Relaxed structures from a DFT study of Pt on Ge's site at the Lomer edge dislocation in Ge (Fd-3m)

They can include metastable forms and reference structures, such as a clean host or a free molecule. Learned potentials proposed many of the starting structures, and made any amorphous part.

The defect in the dipole's cell (Ge559Pt, charge -2), relaxed in r2SCAN:
560
Lattice="19.962 -20.1924 -2.0262 19.9653 20.1924 1.9898 0 0 16.0607" pbc="T T T"
Ge 30.619 -4.761 -0.252
Ge 26.407 -4.941 -0.061
Ge 34.813 -4.944 -0.06
Ge 33.425 -0.573 -0.085
Ge 20.048 -18.035 -0.017
Ge 22.151 -16.592 -0.02
Ge 18.174 -16.542 -0.011
Ge 20.492 -12.269 -0.018
Ge 24.499 -12.273 -0.023
Ge 16.586 -12.213 -0.014
Ge 12.658 -12.091 -0.012
Ge 26.565 -10.85 -0.027
Ge 10.645 -10.766 -0.01
Ge 14.661 -10.767 -0.013
Ge 18.558 -10.794 -0.016
Ge 22.499 -10.818 -0.023
Ge 8.648 -6.774 -0.008
Ge 12.643 -6.772 -0.012
Ge 16.519 -6.608 -0.014
Ge 20.397 -6.489 -0.02
Ge 24.437 -6.44 -0.03
Ge 28.572 -6.299 -0.045
Ge 32.653 -6.304 -0.037
Ge 10.644 -5.475 -0.01
Ge 6.784 -5.265 -0.008
Ge 14.507 -5.265 -0.013
Ge 18.355 -5.057 -0.019
Ge 22.336 -5.03 -0.027
Ge 9.399 -1.31 -0.01
Ge 11.892 -1.31 -0.011
Ge 5.638 -0.82 -0.004
Ge 15.653 -0.819 -0.016
Ge 1.608 -0.742 -0.002
Ge 19.686 -0.743 -0.019
Ge 23.727 -0.685 -0.029
Ge 37.495 -0.68 -0.039
Ge 30.613 -3.23 1.861
Ge 28.245 -1.955 1.94
Ge 32.976 -1.951 1.944
Ge 19.676 -19.446 1.989
Ge 22.333 -15.158 1.988
Ge 18.36 -15.129 1.995
Ge 20.395 -13.694 1.991
Ge 24.422 -13.739 1.985
Ge 16.516 -13.585 1.994
Ge 10.646 -9.43 1.998
Ge 14.662 -9.427 1.995
Ge 18.561 -9.398 1.992
Ge 22.504 -9.364 1.983
Ge 26.57 -9.344 1.98
Ge 30.61 -9.332 1.978
Ge 8.633 -8.105 2
Ge 12.657 -8.104 1.996
Ge 16.587 -7.98 1.993
Ge 20.489 -7.918 1.987
Ge 24.504 -7.912 1.976
Ge 28.582 -7.825 1.961
Ge 10.645 -4.173 1.997
Ge 6.87 -3.903 2
Ge 14.422 -3.902 1.995
Ge 18.175 -3.639 1.988
Ge 22.162 -3.596 1.981
Ge 26.284 -3.496 1.962
Ge 34.937 -3.494 1.961
Ge 8.873 -2.598 1.998
Ge 12.418 -2.6 1.997
Ge 5.191 -2.219 2.003
Ge 16.101 -2.218 1.991
Ge 20.053 -2.153 1.987
Ge 24.082 -2.11 1.975
Ge 37.138 -2.107 1.965
Ge 8.276 1.972 2.002
Ge 13.017 1.973 1.995
Ge 4.107 2.113 2.006
Ge 17.187 2.114 1.99
Ge 21.209 2.157 1.986
Ge 25.147 2.219 1.978
Ge 36.077 2.225 1.975
Ge 28.838 2.587 1.962
Ge 32.384 2.586 1.963
Ge 10.645 3.242 1.998
Ge 6.303 3.496 2.002
Ge 14.988 3.497 1.995
Ge 19.104 3.602 1.991
Ge 23.082 3.648 1.99
Ge 26.835 3.896 1.979
Ge 34.384 3.898 1.977
Ge 30.611 4.162 1.974
Ge 8.622 7.83 1.999
Ge 12.672 7.83 1.997
Ge 16.756 7.92 1.995
Ge 20.765 7.924 1.989
Ge 24.668 7.978 1.983
Ge 28.598 8.1 1.981
Ge 10.646 9.339 1.994
Ge 14.689 9.343 1.997
Ge 18.755 9.374 1.993
Ge 22.697 9.4 1.986
Ge 26.594 9.424 1.983
Ge 24.738 13.584 1.984
Ge 20.859 13.704 1.99
Ge 16.822 13.752 1.994
Ge 22.901 15.135 1.986
Ge 18.92 15.163 1.987
Ge 30.608 -4.777 3.933
Ge 20.041 -18.04 3.998
Ge 22.146 -16.594 3.994
Ge 18.166 -16.55 3.999
Ge 20.493 -12.266 3.997
Ge 24.5 -12.272 3.992
Ge 16.586 -12.214 4.002
Ge 12.657 -12.094 4.004
Ge 10.645 -10.767 4.005
Ge 14.66 -10.768 4.002
Ge 18.558 -10.793 4
Ge 22.501 -10.815 3.992
Ge 26.568 -10.846 3.988
Ge 8.647 -6.773 4.007
Ge 12.643 -6.772 4.003
Ge 16.521 -6.608 4.001
Ge 20.399 -6.489 3.994
Ge 24.434 -6.448 3.987
Ge 28.56 -6.312 3.973
Ge 32.658 -6.312 3.975
Ge 10.644 -5.475 4.005
Ge 6.783 -5.265 4.007
Ge 14.508 -5.265 4.003
Ge 18.358 -5.056 3.997
Ge 22.34 -5.03 3.99
Ge 26.407 -4.95 3.978
Ge 34.811 -4.95 3.976
Ge 9.399 -1.31 4.006
Ge 11.892 -1.31 4.005
Ge 5.634 -0.822 4.011
Ge 15.657 -0.821 3.999
Ge 1.6 -0.746 4.013
Ge 19.692 -0.746 3.996
Ge 23.736 -0.698 3.988
Ge 37.485 -0.696 3.977
Ge 27.84 -0.563 3.97
Ge 33.382 -0.561 3.976
Ge 7.863 0.555 4.009
Ge 13.427 0.556 4.002
Ge 3.757 0.694 4.013
Ge 17.533 0.695 3.997
Ge 21.578 0.746 3.992
Ge 25.609 0.824 3.985
Ge 35.613 0.827 3.979
Ge 29.364 1.313 3.981
Ge 31.857 1.314 3.982
Ge 10.646 4.778 4.007
Ge 6.436 4.959 4.01
Ge 14.857 4.959 4.003
Ge 18.923 5.036 3.999
Ge 22.897 5.061 3.996
Ge 26.75 5.261 3.985
Ge 34.471 5.261 3.983
Ge 30.611 5.465 3.982
Ge 8.593 6.31 4.006
Ge 12.698 6.311 4.005
Ge 16.831 6.454 4.003
Ge 20.861 6.498 3.999
Ge 24.739 6.608 3.991
Ge 28.615 6.767 3.987
Ge 32.606 6.769 3.985
Ge 14.687 10.847 4.006
Ge 18.752 10.828 4
Ge 22.695 10.796 3.993
Ge 26.594 10.764 3.991
Ge 24.67 12.212 3.992
Ge 16.752 12.279 3.998
Ge 20.766 12.275 3.996
Ge 12.676 12.364 3.991
Ge 19.095 16.598 3.996
Ge 23.081 16.553 3.995
Ge 21.203 18.039 3.994
Ge 19.675 -19.446 6.007
Ge 22.33 -15.16 6.002
Ge 18.358 -15.13 6.005
Ge 20.394 -13.695 6.001
Ge 24.42 -13.741 5.998
Ge 16.515 -13.585 6.01
Ge 10.646 -9.43 6.013
Ge 14.662 -9.426 6.009
Ge 18.562 -9.397 6.007
Ge 22.505 -9.364 6
Ge 26.574 -9.34 5.995
Ge 30.61 -9.334 5.994
Ge 8.632 -8.105 6.014
Ge 12.657 -8.103 6.011
Ge 16.587 -7.98 6.008
Ge 20.491 -7.917 6.004
Ge 24.505 -7.912 5.997
Ge 28.589 -7.819 5.993
Ge 10.645 -4.173 6.013
Ge 6.869 -3.903 6.015
Ge 14.423 -3.902 6.011
Ge 18.177 -3.639 6.005
Ge 22.162 -3.599 6.001
Ge 26.279 -3.498 5.995
Ge 34.941 -3.499 5.994
Ge 30.61 -3.244 5.995
Ge 8.872 -2.598 6.013
Ge 12.418 -2.6 6.012
Ge 5.189 -2.22 6.019
Ge 16.102 -2.218 6.007
Ge 20.054 -2.154 6.004
Ge 24.079 -2.111 6
Ge 37.139 -2.11 5.989
Ge 28.244 -1.965 5.993
Ge 32.975 -1.965 5.996
Ge 8.274 1.972 6.016
Ge 13.018 1.972 6.009
Ge 4.102 2.112 6.021
Ge 17.189 2.113 6.005
Ge 21.213 2.153 6.001
Ge 25.161 2.214 5.997
Ge 36.058 2.216 5.992
Ge 28.839 2.596 5.994
Ge 32.382 2.594 5.996
Ge 10.645 3.24 6.013
Ge 6.3 3.495 6.016
Ge 14.99 3.496 6.01
Ge 19.107 3.6 6.006
Ge 23.088 3.642 6.001
Ge 26.837 3.902 5.996
Ge 34.382 3.903 5.994
Ge 30.61 4.171 5.995
Ge 8.621 7.829 6.015
Ge 12.674 7.829 6.014
Ge 16.756 7.921 6.012
Ge 20.764 7.926 6.004
Ge 24.669 7.979 5.999
Ge 28.6 8.098 5.996
Ge 10.647 9.337 6.011
Ge 14.687 9.345 6.012
Ge 18.754 9.376 6.007
Ge 22.697 9.4 6.001
Ge 26.596 9.422 5.998
Ge 24.736 13.584 5.999
Ge 16.822 13.745 6.008
Ge 20.857 13.703 6.004
Ge 22.897 15.134 6.002
Ge 18.915 15.162 6.004
Ge 20.045 -18.037 8.015
Ge 22.148 -16.593 8.01
Ge 18.172 -16.543 8.01
Ge 20.491 -12.269 8.011
Ge 24.499 -12.273 8.003
Ge 16.586 -12.213 8.017
Ge 12.658 -12.091 8.019
Ge 10.644 -10.767 8.02
Ge 14.661 -10.767 8.017
Ge 18.558 -10.793 8.014
Ge 22.5 -10.817 8.007
Ge 26.566 -10.848 8.002
Ge 8.647 -6.774 8.022
Ge 12.643 -6.772 8.018
Ge 16.521 -6.608 8.016
Ge 20.399 -6.489 8.011
Ge 24.435 -6.448 8.008
Ge 28.561 -6.312 8.014
Ge 32.659 -6.312 8.016
Ge 10.644 -5.475 8.021
Ge 6.783 -5.265 8.023
Ge 14.508 -5.265 8.018
Ge 18.358 -5.057 8.013
Ge 22.34 -5.031 8.011
Ge 26.406 -4.95 8.013
Ge 34.811 -4.95 8.012
Ge 9.399 -1.31 8.021
Ge 11.892 -1.31 8.02
Ge 5.633 -0.822 8.027
Ge 15.657 -0.82 8.015
Ge 1.6 -0.746 8.03
Ge 19.691 -0.746 8.013
Ge 23.736 -0.697 8.012
Ge 37.484 -0.696 8.001
Ge 27.839 -0.562 8.014
Ge 33.38 -0.562 8.019
Ge 7.863 0.555 8.024
Ge 13.427 0.556 8.017
Ge 3.757 0.694 8.029
Ge 17.533 0.696 8.013
Ge 21.578 0.747 8.01
Ge 25.608 0.825 8.01
Ge 35.612 0.825 8.005
Ge 29.363 1.314 8.007
Ge 31.856 1.313 8.008
Ge 10.646 4.777 8.021
Ge 6.435 4.958 8.024
Ge 14.857 4.959 8.017
Ge 18.924 5.034 8.012
Ge 22.897 5.062 8.006
Ge 26.749 5.261 8.006
Ge 34.47 5.261 8.005
Ge 30.611 5.465 8.008
Ge 8.593 6.309 8.021
Ge 12.698 6.308 8.02
Ge 16.832 6.452 8.016
Ge 20.861 6.498 8.01
Ge 24.738 6.607 8.006
Ge 28.615 6.767 8.005
Ge 32.605 6.768 8.002
Ge 18.751 10.827 8.016
Ge 22.694 10.796 8.009
Ge 26.594 10.764 8.005
Ge 14.683 10.852 8.02
Ge 24.669 12.212 8.007
Ge 16.75 12.28 8.018
Ge 20.764 12.275 8.012
Ge 12.667 12.373 8.022
Ge 19.095 16.594 8.015
Ge 23.08 16.552 8.011
Ge 21.201 18.038 8.011
Ge 30.609 -4.777 8.056
Ge 19.681 -19.445 10.022
Ge 22.333 -15.158 10.017
Ge 18.359 -15.13 10.021
Ge 20.394 -13.695 10.017
Ge 24.423 -13.739 10.012
Ge 16.515 -13.585 10.025
Ge 10.645 -9.43 10.028
Ge 14.662 -9.426 10.024
Ge 18.56 -9.398 10.022
Ge 22.503 -9.365 10.015
Ge 26.568 -9.347 10.009
Ge 30.609 -9.333 10.01
Ge 8.632 -8.105 10.03
Ge 12.657 -8.104 10.026
Ge 16.586 -7.98 10.023
Ge 20.489 -7.918 10.019
Ge 24.502 -7.914 10.017
Ge 28.578 -7.831 10.022
Ge 10.645 -4.173 10.028
Ge 6.87 -3.903 10.03
Ge 14.422 -3.902 10.026
Ge 18.176 -3.639 10.02
Ge 22.162 -3.595 10.02
Ge 26.284 -3.495 10.027
Ge 34.936 -3.495 10.028
Ge 8.872 -2.598 10.029
Ge 12.418 -2.6 10.027
Ge 5.19 -2.219 10.034
Ge 16.101 -2.218 10.023
Ge 20.053 -2.153 10.021
Ge 24.081 -2.109 10.025
Ge 37.137 -2.109 10.014
Ge 28.243 -1.952 10.045
Ge 8.274 1.972 10.031
Ge 13.016 1.972 10.024
Ge 4.104 2.113 10.036
Ge 17.186 2.114 10.02
Ge 21.208 2.157 10.017
Ge 25.145 2.223 10.015
Ge 36.073 2.221 10.012
Ge 28.837 2.588 10.026
Ge 32.383 2.585 10.028
Ge 10.645 3.24 10.027
Ge 6.302 3.496 10.031
Ge 14.988 3.496 10.024
Ge 19.104 3.601 10.02
Ge 23.081 3.649 10.012
Ge 26.835 3.897 10.012
Ge 34.384 3.896 10.011
Ge 30.611 4.162 10.016
Ge 8.62 7.829 10.028
Ge 12.673 7.829 10.026
Ge 16.755 7.92 10.022
Ge 20.764 7.923 10.018
Ge 24.668 7.978 10.014
Ge 28.598 8.099 10.012
Ge 10.646 9.337 10.03
Ge 14.686 9.346 10.027
Ge 18.755 9.374 10.023
Ge 22.696 9.399 10.016
Ge 26.594 9.423 10.013
Ge 24.736 13.584 10.014
Ge 16.822 13.744 10.029
Ge 20.857 13.703 10.021
Ge 22.897 15.134 10.018
Ge 18.915 15.162 10.025
Ge 30.608 -3.231 10.128
Ge 32.974 -1.955 10.05
Ge 20.047 -18.034 12.029
Ge 22.151 -16.592 12.025
Ge 18.171 -16.544 12.028
Ge 20.491 -12.269 12.027
Ge 24.499 -12.274 12.02
Ge 16.586 -12.213 12.032
Ge 12.658 -12.092 12.034
Ge 26.565 -10.85 12.018
Ge 10.644 -10.767 12.035
Ge 14.661 -10.767 12.032
Ge 18.558 -10.794 12.03
Ge 22.499 -10.818 12.023
Ge 8.647 -6.774 12.037
Ge 12.642 -6.772 12.033
Ge 16.518 -6.608 12.031
Ge 20.396 -6.489 12.025
Ge 24.434 -6.441 12.021
Ge 28.565 -6.306 12.024
Ge 32.645 -6.297 12.034
Ge 10.644 -5.475 12.036
Ge 6.783 -5.265 12.038
Ge 14.506 -5.265 12.033
Ge 18.354 -5.057 12.029
Ge 22.335 -5.031 12.028
Ge 26.404 -4.945 12.049
Ge 9.399 -1.31 12.036
Ge 11.891 -1.31 12.035
Ge 5.637 -0.821 12.042
Ge 15.653 -0.819 12.03
Ge 1.606 -0.743 12.045
Ge 19.685 -0.742 12.028
Ge 23.727 -0.682 12.028
Ge 37.494 -0.685 12.02
Ge 7.865 0.556 12.039
Ge 13.425 0.557 12.032
Ge 3.761 0.695 12.044
Ge 17.528 0.696 12.028
Ge 21.57 0.749 12.023
Ge 25.605 0.835 12.017
Ge 35.615 0.831 12.014
Ge 29.358 1.279 12.025
Ge 31.858 1.277 12.026
Ge 10.646 4.777 12.035
Ge 6.436 4.959 12.038
Ge 14.856 4.959 12.032
Ge 18.922 5.035 12.027
Ge 22.896 5.061 12.024
Ge 26.749 5.259 12.021
Ge 34.471 5.259 12.019
Ge 30.611 5.47 12.019
Ge 8.594 6.31 12.036
Ge 12.698 6.31 12.034
Ge 16.831 6.453 12.03
Ge 20.861 6.497 12.026
Ge 24.739 6.606 12.021
Ge 28.613 6.768 12.019
Ge 32.607 6.769 12.016
Ge 14.685 10.849 12.035
Ge 18.752 10.827 12.031
Ge 22.694 10.795 12.023
Ge 26.593 10.764 12.021
Ge 24.669 12.212 12.022
Ge 16.751 12.279 12.039
Ge 20.765 12.274 12.028
Ge 19.095 16.597 12.034
Ge 23.081 16.553 12.027
Ge 21.203 18.038 12.029
Ge 34.809 -4.941 12.051
Ge 27.798 -0.576 12.074
Ge 33.413 -0.582 12.087
Ge 12.672 12.367 12.055
Ge 30.594 -4.762 12.241
Ge 19.684 -19.444 14.037
Ge 22.334 -15.158 14.033
Ge 18.36 -15.13 14.037
Ge 20.394 -13.696 14.034
Ge 24.423 -13.739 14.029
Ge 16.516 -13.586 14.04
Ge 10.645 -9.429 14.043
Ge 14.662 -9.426 14.04
Ge 18.56 -9.398 14.037
Ge 22.503 -9.365 14.03
Ge 26.565 -9.352 14.026
Ge 30.609 -9.326 14.025
Ge 8.632 -8.105 14.045
Ge 12.657 -8.104 14.041
Ge 16.586 -7.98 14.039
Ge 20.488 -7.918 14.034
Ge 24.501 -7.915 14.027
Ge 28.566 -7.833 14.023
Ge 10.646 -4.173 14.043
Ge 6.873 -3.903 14.045
Ge 14.42 -3.902 14.041
Ge 18.168 -3.637 14.035
Ge 22.147 -3.588 14.03
Ge 26.286 -3.425 14.022
Ge 34.934 -3.423 14.028
Pt 30.609 -3.135 14.025
Ge 8.874 -2.599 14.044
Ge 12.418 -2.6 14.042
Ge 5.196 -2.219 14.049
Ge 16.096 -2.217 14.037
Ge 20.042 -2.153 14.034
Ge 24.062 -2.11 14.029
Ge 37.156 -2.111 14.022
Ge 28.357 -2.045 14.011
Ge 32.859 -2.042 14.041
Ge 8.276 1.973 14.047
Ge 13.016 1.973 14.039
Ge 17.186 2.115 14.035
Ge 21.208 2.159 14.031
Ge 25.145 2.22 14.029
Ge 36.076 2.222 14.021
Ge 28.844 2.588 14.025
Ge 32.377 2.587 14.025
Ge 10.645 3.24 14.043
Ge 6.303 3.497 14.046
Ge 14.987 3.496 14.04
Ge 19.103 3.601 14.035
Ge 23.084 3.647 14.032
Ge 26.838 3.892 14.026
Ge 34.382 3.893 14.024
Ge 30.61 4.168 14.025
Ge 8.621 7.829 14.044
Ge 12.672 7.83 14.042
Ge 16.756 7.919 14.038
Ge 20.764 7.923 14.034
Ge 24.668 7.978 14.029
Ge 28.598 8.099 14.027
Ge 10.646 9.339 14.047
Ge 14.689 9.343 14.042
Ge 18.755 9.374 14.039
Ge 22.696 9.4 14.031
Ge 26.594 9.423 14.028
Ge 24.737 13.584 14.029
Ge 20.858 13.704 14.036
Ge 16.819 13.752 14.045
Ge 22.899 15.135 14.034
Ge 18.918 15.163 14.043
Ge 4.107 2.114 14.051
Ge 27.807 -0.584 15.965
Ge 13.425 0.557 16.047
Ge 17.529 0.697 16.043
Ge 21.572 0.749 16.039
Ge 25.607 0.829 16.037
Ge 35.618 0.838 16.034
Ge 29.362 1.276 16.025
Ge 31.862 1.279 16.025
Ge 14.856 4.959 16.047
Ge 18.921 5.036 16.043
Ge 22.896 5.061 16.039
Ge 26.749 5.258 16.032
Ge 34.471 5.26 16.029
Ge 30.611 5.47 16.031
Ge 16.83 6.453 16.047
Ge 20.861 6.497 16.043
Ge 24.739 6.606 16.036
Ge 28.613 6.767 16.035
Ge 32.607 6.769 16.031
Ge 14.691 10.842 16.05
Ge 18.753 10.827 16.046
Ge 22.695 10.795 16.039
Ge 26.593 10.764 16.036
Ge 24.669 12.212 16.037
Ge 16.754 12.278 16.049
Ge 20.766 12.275 16.042
Ge 19.111 16.605 16.046
Ge 23.09 16.555 16.041
Ge 21.216 18.039 16.042
Ge 7.866 0.557 16.054
Ge 3.763 0.695 16.059
Ge 10.646 4.778 16.05
Ge 6.437 4.959 16.054
Ge 8.593 6.311 16.052
Ge 12.698 6.311 16.05
Ge 12.689 12.361 16.052
